Simulation summary

[B3LYP] FrCsPb2F6 (space group No. 225), -1.6% biaxial strain in the (111) plane: calculated minimum direct energy gap = 4.400 eV, E_strain = 1.950 meV atom⁻¹, average of the two in-plane principal stresses (tension taken as positive) = -0.814 GPa
[DFT (r2SCAN)] SrGeF6 (space group No. 225): ΔHf = -3.30 eV/atom